Simulation summary

compound, symmetry, system, theory, remark, result
Ta5Nb, R-3m, -, HISS, -, bulk modulus 211 GPa
YRuP, P-62m, -, mBEEF, -, "near-Fermi-level density of states (DOS, window half-width ≈ 0.4 eV) 0.297 states/eV per atom"
Mg2SnZnO4, Pmm2, "Au-on-Zn substitution, 1 in 4", LDA, doubtful, net μ_spin per cell 0.000 μ_B; largest local magnetic moment (spin contribution) 0.000 μ_B
Si8C7Ge, Pmm2, "neutral Si vacancy defect (site 3 of 6), 64-atom cell, from the pure elements", r²SCAN, -, formation energy E_f 5.56 eV
IrCo2Ni2Al5, P4mm, -, PET-OMat-S (machine-learned potential), -, cell volume per atom 12.2 Å³/atom
WCr3, Fm-3m, "(110) surface, 6.2 Å film", GGA-PBEsol, doubtful, calculated energy gap 0.00 eV
Nb2Se, -, "W-on-Nb substitution (13-fold site) in a sheet, 1 in 16", vdW-DF2, doubtful, E_vac − EF 4.41 eV
AgSb3Te4, I4/mmm, -, HSE, -, cell volume per atom 29.5 Å³/atom
Ag4Zn5, I4/mmm, "(100) surface, 8.2 Å film", r²SCAN, -, "near-Fermi-level density of states (DOS, window half-width ≈ 0.2 eV) 0.316 states/eV per atom"
In4Al4PAs7, R3m, "neutral In vacancy defect (site 4 of 4), 48-atom cell, from the pure elements", r²SCAN+D3(BJ), doubtful: it includes the strain energy of another functional's geometry, formation energy E_f 3.67 eV
Bi3SbS8, Cm, -, HSE06+D3, -, "energy of mixing ΔE_mix (reference states: BiS2 and SbS2, both in space group C2/m) 3.692 meV/atom"
Sc3Mo4, I4/mmm, "(001) surface, 12.6 Å film", HISS, -, E_vac − EF 2.91 eV